Co5 Ni1 in P2/m by HSE06 → D(E) averaged from about 0.2 eV below to about 0.2 eV above EF 0.253 states/eV per atom, spin polarisation near the Fermi level -19.75 %, largest local spin magnetic moment μ_spin 2.180 μ_B
Ca1 La1 Pt1 in Cmcm by SevenNet-l3i5 (machine-learned potential) → incompressibility 39 GPa
Au2ZnSb in R3m by PBEsol → (ρλ)_avg over directions 11.27 10⁻¹⁶ Ω m², basal-plane ρλ 9.838 10⁻¹⁶ Ω m², c-axis resistivity–mean free path product 15.88 10⁻¹⁶ Ω m², ν_VRH 0.432
Ca1 Se1 Sr1 Te1 in R3m by WC → theoretical direct gap Eg,dir 2.584 eV
Ga1 In3 Te4 in R3m by SG4 (remark: doubtful: it includes the strain energy of another functional's geometry) → formation energy -0.23 eV/atom
CuPtNiAl3 in P4mm by MACE-MPA-0 (machine-learned potential) → elastic constant C44 85.14 GPa, ν_VRH 0.379
yttrium sulfide in Fddd by HSE06 → wavenumber of the lowest-lying optical phonon at the Brillouin zone centre (negative if imaginary) 52.64 cm-1
C1 Hf4 Mg2 N1 in P-3m1 by MACE-MPA-0 (machine-learned potential) → formation energy -0.68 eV/atom